Within DFT-r2SCAN, Au3TaTe4 [P-42m] (+1% biaxial strain in the (001) plane) is found to have an average DOS within approximately ±0.2 eV of the Fermi level of 0.086 states/eV per atom, an E_strain of 0.764 meV per atom and a mean in-plane stress σ_∥ (positive = tensile) of 0.435 GPa.
CeSF (cerium fluorosulfide) [P4/nmm, tetragonal] was studied in mTASK, where its average DOS within approximately ±0.2 eV of the Fermi level equals 1.555 states/eV per atom, its spin polarization ratio near the Fermi energy equals 99.85 % and its maximum atom-resolved spin moment equals 0.957 Bohr magnetons.
Within AM05, La₄O₃ [I4/mmm, tetragonal] (-0.5% biaxial strain in the (001) plane) is found to have an average DOS within approximately ±0.2 eV of the Fermi level of 0.653 states/eV per atom.
NiCrSb2 [P63/mmc] (on the lattice of NiWSb2) was studied in BEEF-vdW, where its average DOS within approximately ±0.2 eV of the Fermi level equals 0.658 states/eV per atom, its spin polarization ratio near the Fermi energy equals -14.95 % and its maximum atom-resolved spin moment equals 3.018 Bohr magnetons.
Within DFT-HSE06, SnZnPb₂Te₄ [P2/m, monoclinic] (on the lattice of Pb2CdSnTe4) is found to have an average DOS within approximately ±0.2 eV of the Fermi level of 0.052 states/eV per atom.
Within DFT (LDA), Ge₃S₂Te₄ [P3m1, trigonal] (at 3 GPa) is found to have an average DOS within approximately ±0.2 eV of the Fermi level of 0.568 states/eV per atom.
Within DFT-PBEsol, Ti₅YHfSc [Amm2, orthorhombic] (on the lattice of ScHfZrTi5) is found to have an average DOS within approximately ±0.2 eV of the Fermi level of 0.909 states/eV per atom.
PtCoMnV [Pmmm, orthorhombic] was studied in DFT-PBEsol (remark: doubtful), where its average DOS within approximately ±0.2 eV of the Fermi level equals 0.707 states/eV per atom, its ⟨v_F⟩ equals 3.696 10⁵ m/s, its spin polarization ratio near the Fermi energy equals -5.89 %, its maximum atom-resolved spin moment equals 2.002 Bohr magnetons, its MAE (positive for easy axis) equals -0.187 meV per atom and its magneto-crystalline anisotropy energy (MAE) per volume (positive values favour an easy axis) equals -2.470 MJ/m³.
Within DFT-PBEsol, BaLa4Y4 [I4/mmm] (on the lattice of BaEu4Y4) is found to have an average DOS within approximately ±0.2 eV of the Fermi level of 1.552 states/eV per atom, a G_H of 18.93 GPa, an E_VRH of 46.43 GPa, an elastic constant C11 of 57.29 GPa, an elastic constant C12 of 3.97 GPa and an elastic constant C13 of 21.65 GPa.
Ni₂CoTa [P4/mmm, tetragonal] was studied in DFT-HSE06, where its average DOS within approximately ±0.2 eV of the Fermi level equals 0.134 states/eV per atom, its G_H equals 125.2 GPa, its E_VRH equals 322.6 GPa, its elastic constant C11 equals 379.5 GPa, its elastic constant C12 equals 212.1 GPa and its elastic constant C13 equals 176.7 GPa.
LaIr2Zn2 [I4/mmm] was studied in LAK, where its average DOS within approximately ±0.2 eV of the Fermi level equals 0.491 states/eV per atom.
CuNi₂Co₃ [P3m1, trigonal] was studied in MGGAC, where its average DOS within approximately ±0.2 eV of the Fermi level equals 0.781 states/eV per atom, its spin polarization ratio near the Fermi energy equals -65.32 % and its maximum atom-resolved spin moment equals 1.977 Bohr magnetons.
ScLu₃Ge₄ [Cm, monoclinic] (-2% biaxial strain in the (010) plane) was studied in HSE12 (remark: doubtful: the average over energy may be far from the value at the Fermi level itself, and can even change the other way), where its average DOS within approximately ±0.2 eV of the Fermi level equals 0.354 states/eV per atom.
Re₃Si [Pm3̄n, cubic] was studied in OFR2, where its average DOS within approximately ±0.2 eV of the Fermi level equals 0.926 states/eV per atom.
Within DFT-HSE06, AlB₂N₂P [Imm2, orthorhombic] is found to have an average DOS within approximately ±0.2 eV of the Fermi level of 0.092 states/eV per atom.
Within TPSS, Al₃NbCN₃ [P3m1, trigonal] is found to have an average DOS within approximately ±0.2 eV of the Fermi level of 0.251 states/eV per atom.